Computed values

| Compound | Case | Theory | Remark | Net Al growth per cycle (200 °C) [atoms/nm²] | Net Ni growth per cycle (200 °C) [atoms/nm²] |
|---|---|---|---|---|---|
| thermal ALD of NiAl on Al-terminated NiAl(100) from Ni(EtCp)2, then AlCl3, then H2 | doses: 10 Pa for 2 s then 100 Pa for 10 s then 100 Pa for 10 s, with 5 s purges | a mean-field microkinetic model on rev-vdW-DF2 (worse than guessing on published processes) | this model missed its lab check; the model has no sink for the precursor's carbon, so any that stays limits growth; no growth of NiAl; that may be false, as this functional puts deposition too far uphill; not yet steady | 0.0058 | 0.0065 |